First-principles data

TiTaCo$_{6}$ in #123, uniaxial strain ε = +1.2% along [100] | SevenNet-l3i5 (machine-learned potential) | volume 11.9 Å³/atom
WMo$_{2}$ in #69, biaxially strained by -2% in the (100) plane | EAM (force field) | E(ε) − E(0) 21.03 meV atom⁻¹ | average in-plane normal stress (+ tensile, − compressive) -10.73 GPa
tiemannite (HgSe) | r²SCAN | polycrystalline P-wave velocity 2.955 km/s | transverse sound velocity v$_{t}$ of the polycrystalline aggregate 1.319 km/s | Debye temperature from elastic wave velocities 143.2 K; vs measured: Debye temperature 152 K (zinc blende, from elastic constants)
Sr4IBr7 in Cm | AM05 (remark: doubtful) | orientationally averaged effective hole mass (harmonic average) 2.148 m0
ordered InSbSe$_{1.5}$Te$_{1.5}$ in #44, uniaxial strain ε = -2% along [001] | r²SCAN | theoretical VBM–CBM gap 0.00 eV
rutile TiO$_{2}$ in #136, biaxially strained by +0.75% in the (001) plane | GFN1-xTB (tight binding) (remark: without LO-TO splitting) | highest optical phonon frequency at Γ 654 cm^-1; vs measured: unstrained TiO2 (rutile, P42/mnm): highest zone-centre phonon 826 cm⁻¹ (single crystal, B2g mode)
ordered PbZr$_{0.5}$Ti$_{0.5}$O$_{3}$ in #123, pressurized to 12 GPa | r²SCAN | orientationally averaged effective hole mass (harmonic average) 0.436 m0
Nb$_{2}$Pt$_{3}$SSe$_{9}$ in #156 | rVV10 (remark: doubtful: it includes the strain energy of another functional's geometry) | ΔE$_{f}$ -0.47 eV/atom